Crystal & Space group & Case & Method & Result \\
\hline
Pb$_{3}$SiGe$_{4}$ & #38 & - & N12 & density of states within about 0.2 eV of the Fermi energy 0.208 states/eV per atom \\
AlTaY & #129 & - & MACE-MPA-0 (machine-learned potential) & atomic volume 22 Å^3/atom \\
Mg3ZnO4 & C2/m & +1.5% biaxial strain in the (100) plane & GGA-PBEsol & lowest zone-center optical phonon frequency (negative if imaginary) 145.9 1/cm; average κ$_{L}$ at 300 K 10.82 W m⁻¹ K⁻¹; Tr(κ$_{L}$)/3 at 300 K with zero isotopic mass variance 11.13 W m⁻¹ K⁻¹ \\
nickel nitride (Ni$_{3}$N) & #182 & (10-10) plane strained biaxially by +2.4%, remaining dimensions unchanged & BLYP & density of states within about 0.2 eV of the Fermi energy 0.641 states/eV per atom \\
Zn$_{4}$Hg$_{2}$SeTe$_{5}$ & #156 & - & r²SCAN & atomic volume 30 Å^3/atom \\
In$_{2}$ScN$_{3}$ & #44 & - & HSE & calculated E$_{gap}$ 2.1 eV \\
NiCo$_{5}$ & #123 & with the lattice vectors of Rh$_{5}$Ni & AM05 & magnetization M 1.6 μB/atom \\
TiNiRu5 & P4/mmm & - & BEEF-vdW & density of states within about 0.2 eV of the Fermi energy 1.348 states/eV per atom \\
AgNi$_{5}$ & #123 & with the lattice vectors of Ni$_{5}$Cu & r²SCAN & nearest-neighbor distance averaged over all atoms 2.394 Å; average Ag-site bond length (12 nearest neighbors) 2.590 Å \\
TaVC & #160 & - & LDA & formation energy -0.4 eV atom⁻¹ \\
CaCs$_{2}$TeS & #46 & - & PET-OMat-S (machine-learned potential) & atomic volume 45 Å^3/atom \\
Ti$_{2}$SbS & #160 & - & MACE-MPA-0 (machine-learned potential) & bulk modulus B$_{0}$ 93 GPa \\